We ran RPBE on rescaled r²SCAN geometries on Br trapped at a vacancy of Ru in RuAl (Pm-3m) (remark: not checked against measurements; the small cell strains the interstitial, raising its energy) and found that its common logarithm of the vacancy content per matrix atom that puts half of the Br in Br–vacancy complexes at 100 °C is -68.1, its common logarithm of the vacancy content per matrix atom that puts half of the Br in Br–vacancy complexes at 400 °C is -38.4 and its common logarithm of the vacancy content per matrix atom that puts half of the Br in Br–vacancy complexes at 800 °C is -24.5.

When Br trapped at a vacancy of Si in NiSi (Pnma) is calculated with r²SCAN+rVV10 on rescaled r²SCAN geometries (remark: not checked against measurements; the small cell strains the interstitial, raising its energy), the common logarithm of the vacancy content per matrix atom that puts half of the Br in Br–vacancy complexes at 100 °C is -55.9, the common logarithm of the vacancy content per matrix atom that puts half of the Br in Br–vacancy complexes at 400 °C is -31.1 and the common logarithm of the vacancy content per matrix atom that puts half of the Br in Br–vacancy complexes at 800 °C is -19.5.